SiO<sub>2</sub>(101) (α-cristobalite, 4.9 single silanols/nm²), band of the O-H stretch of hydrogen-bonded OH bonded to Si (the lower in wavenumber of 2 such; 2 modes per cell) at the reacting site after the step Ge-O-H* + HfCl4 → Ge-O-HfCl3* + HCl (earlier: GeCl4 binds at O-H and loses Cl as HCl, then H2O replaces the grafted group's Cl with OH, releasing HCl (three times)), 1.6 nm² supercell / GGA-PBEsol (remark: the product may have lower forms) / ⟨d⟩ of the stretching bonds: 0.999 Å